{"formula": "Co(0001) (clean surface)", "case": "ordered monolayer of the alcohol C4H10O (R-OH → RO* + ½ H2, R = butyl), packing density 3.81 molecules/nm², 1 per supercell", "xc": "r²SCAN+rVV10 on rev-vdW-DF2 geometries", "remark": "not checked against measurements; uncertain by about 0.2 μB", "change in the ferromagnetic slab's spin moment on coating [μB per molecule]": 0.4}